Simulation summary

[r²SCAN] CaAuSi (Imm2), (101) surface, ending in Ca over 2 Si: work function Φ = 2.24 eV
[r2SCAN+rVV10] DyScSb (P4/nmm, No. 129), (101)-oriented surface, top layer Sb, then Sc: outward shift δz of outer Sb atoms with respect to mid-slab = -0.13 angstrom
[HSE] Bi2Al4O9 (Pbam), Al vacancy, site 4e at 0 0 0.26 (remark: further charges may be stable): E(-2/-3) - E_VBM = 1.48 eV, E_CBM - E(-2/-3) = 2.62 eV
[r2SCAN+rVV10 with HSE06 band edges] HgCd2Se3 (Cc, No. 9), cadmium-site lithium, 4a (0.0, 0.25, 0.5), allowed μi giving the lowest defect ΔHf: defect formation energy ΔHD,q (q = +1, EF = EV) = 1.05 eV, defect formation energy ΔHD,q (q = 0, EF = EV) = 0.88 eV, defect formation energy ΔHD,q (q = -1, EF = EV) = 0.92 eV
[r²SCAN] Li5In4 (P-3m1, No. 164), (10-11)-oriented surface, top layer Li, then In, Li and In: outward shift δz of outer Li atoms with respect to mid-slab = 0.20 angstrom
[r2SCAN with HSE06 band edges] inverse spinel Mg2SnO4 (Imma, No. 74), oxygen-site nitrogen, 8i site at (0.23, 0.25, 0.0): E(+1/0) - E_VBM = 0.93 eV, E_CBM - E(+1/0) = 3.55 eV, E(0/-1) - E_VBM = 2.47 eV, E_CBM - E(0/-1) = 2.00 eV
[r²SCAN] LaNb3O9 (P21/m, No. 11), (10-1)-oriented surface, top layer 2 O, then La and O, from the bulk band edges: electron affinity χ = 2.92 eV
[r²SCAN] CaTa2O6 (Pnma, No. 62), (201)-oriented surface, top layer 2 O, then 2 O and Ca: surface energy per unit area = 1.00 J/m2
[r2SCAN with HSE06 band edges] Sr3Ga3SbSi2O14 (P321, No. 150), oxygen vacancy defect, Wyckoff site 6g, x = 0.09, y = 0.22, z = 0.77 (remark: further charges may be stable; From another starting structure this defect rearranged the whole cell, so a lower form exists, its energies are upper limits, and its levels may be wrong): E(+2/0) - E_VBM = 2.60 eV, E_CBM - E(+2/0) = 2.91 eV
[HSE] K3VO3S (P21/m, No. 11), vanadium-site molybdenum (remark: further charges may be stable): E(+1/0) - E_VBM = 2.89 eV, E_CBM - E(+1/0) = 1.44 eV
[r²SCAN] LuNiSn4 (Cmmm, No. 65), (130)-oriented surface, top layer half a plane of Sn, then Sn and Sn: work function Φ = 4.39 eV
[r2SCAN+rVV10] Sr2YGaTe5 (Cmc21, No. 36), (010)-oriented surface, top layer YTe, then Te, from the bulk band edges: electron affinity χ = 4.34 eV
[r²SCAN] Cu2CdSiSe2S2 (C2), (101) surface, ending in Cu2CdSiSe2S2 over Cu2CdSiSe2S2: outward shift δz of outer Cu atoms with respect to mid-slab = -0.56 angstrom, outward shift δz of outer Cd atoms with respect to mid-slab = -0.49 angstrom, outward shift δz of outer Si atoms with respect to mid-slab = -0.65 angstrom
[r²SCAN] BaSnF6 (R-3, No. 148), (11-20)-oriented surface, top layer F, then F, F and BaSn: position of filled surface states above the valence band edge = 0.27 eV, mean in-plane tensile surface stress = 0.5 N/m
[r2SCAN with HSE06 band edges] Ca2ZnN2 (I4/mmm, No. 139), nitrogen-site carbon: free-to-bound emission linewidth at 300 K (hole capture in charge state -1) = 0.36 eV
[r²SCAN] SrCaZnAsP (Cmc21, No. 36), (010)-oriented surface, top layer Sr, then As, from the bulk band edges: VBM depth below vacuum = 2.86 eV